Calculated properties

Calculations on AgPd5Al (P1) with r2SCAN-L (remark: doubtful: it includes the strain energy of another functional's geometry) yield an enthalpy of mixing ΔH_mix from the R-3 end members Ag6Al and Pd6Al of -32.63 meV atom⁻¹.